Calculated properties

formula & space group & system & theory & computed band gap [eV] & measured \\
\hline
IrCoNiCu & Pmm2 & (110) surface, 4.2 Å film & PBE & 0.00 & - \\
GeSn$_{2}$N$_{4}$ & P2$_{1}$/m & - & r²SCAN+D3(BJ) & 0.96 & - \\
GeBiSbSe$_{4}$ & R3m & - & HSE06 & 0.46 & - \\
K2TaNbO6 & Fm-3m & - & HSE06@PBE & 3.60 & KTa0.5Nb0.5O3 (alloy): band gap 3.6 eV \\
WSi2 & - & (110) film, about 11 Å thick, with Ta for the outermost W & SCAN & 0.00 & - \\
Ta$_{2}$O$_{5}$ & Cm & - & LAK & 3.73 & Ta2O5 (phase not stated): band gap 3.85 eV (crystalline) \\
L10 TiGa & P4/mmm & (110) surface, 3.9 Å film & PBEsol & 0.00 & - \\
RuCuAl$_{4}$ & R$\bar{3}$m & (11$\bar{2}$0) surface plane, 6.1 Å film & PBEsol & 0.00 & - \\